First-principles data

At the HSE06 hybrid DFT level, interstitial hydrogen near the interfaces of a HfO$_{2}$/SiO$_{2}$ bilayer dielectric on Si(110) (1.2 Å into the Si from interface 1, the upper (110) face of Si against SiO2, bonded to 1 O at charge +1, bonded to 1 Si at charge -1) (remark: one site in one model; a metastable level; its depth differs with its charge; this method missed its lab check; includes rebonding) shows a vertical transition level relative to the Si valence band maximum, q = 0 → +1 of 0.53 eV, a Franck-Condon shift in the final state of the 0 → +1 charge transition of 0.50 eV and a mass-weighted distortion ΔQ (+1/0) of 7.6 amu^½ Å.

At the HSE06 hybrid DFT level, a Si vacancy near the interface of Al2O3 on Si(001) (3.0 Å into the Si from interface 2, the lower (001) face of Si against Al2O3, at a site bonded to 4 Si) (remark: one site in one model; a nearby site is lower; a lower state of another sort isn't counted; a broken-symmetry spin state; this method missed its lab check) shows a vertical transition level relative to the Si valence band maximum, q = +1 → 0 of 0.22 eV, a Franck-Condon shift in the final state of the +1 → 0 charge transition of 0.20 eV, a vertical transition level relative to the Si valence band maximum, q = 0 → +1 of -0.14 eV, a Franck-Condon shift in the final state of the 0 → +1 charge transition of 0.16 eV and a mass-weighted distortion ΔQ (+1/0) of 2.3 amu^½ Å.

According to HSE06 hybrid DFT, interstitial Cu near the interface of SiO2 on Si(001) (model 2) (2.7 Å into the Si from interface 1, bonded to 1 O + 6 Si at charge +1, bonded to 1 O + 1 Si at charge -1) (remark: one site in one model; a metastable level; includes a wider rearrangement of the stack; its depth differs with its charge; includes rebonding) has a vertical transition level relative to the Si valence band maximum, q = -1 → 0 of 0.02 eV, a Franck-Condon shift in the final state of the -1 → 0 charge transition of 0.78 eV and a mass-weighted distortion ΔQ (0/-1) of 23.4 amu^½ Å.